DFT results

When the reaction O-H* + MoCl5 → O-MoCl4* + HCl at a full inhibitor layer of acetylacetone (enol) (bound by Hacac + OH* → C5H7O2* + H2O; 3.3 per nm²) on amorphous HfO2 with 6.7 OH/nm² (supercell area 1.19 nm², p_gas = 10 Pa) is calculated with transition-state theory on rev-vdW-DF2//r2SCAN+rVV10 (remark: not checked against measurements; a product has no bond to the surface, and might desorb; a surface atom is drawn up, over an unknown barrier; an electron may have moved between the precursor and the surface; from a constrained structure, not a true saddle; one patch of a glass that a learned potential made; the adsorbed precursor is ionized, so this holds only at about one per cell; with estimated vibrations), the log10 of the net turnover frequency in s⁻¹ at 250 °C, neglecting competing reactions is -4.7, the log10 of the net turnover frequency in s⁻¹ at 400 °C, neglecting competing reactions is -4.1 and the log10 of the net turnover frequency in s⁻¹ at 550 °C, neglecting competing reactions is -3.7. We ran optB88-vdW//r2SCAN+rVV10 on the reaction Ru(EtCp)2 → C14H17Ru* + H* (by C-H scission, on the surface's metal atoms; Ru(EtCp)2 = bis(ethylcyclopentadienyl)ruthenium) at a full inhibitor layer of 1-octanethiol (bound by OctSH → C8H17S* + ½ H2; 5.6 per nm²), less one molecule per cell, on pristine TiN(100) (slab cell with a surface area of 1.78 nm²) (remark: not checked against measurements; from a constrained structure, not a true saddle; the reference layer relaxed to a lower form) and found that its apparent activation energy relative to the separated reactants is 2.37 eV, its activation barrier relative to the adsorbed state is 3.16 eV and its increase in TS energy caused by the inhibitor, relative to the uninhibited surface, each at its best site is 2.16 eV.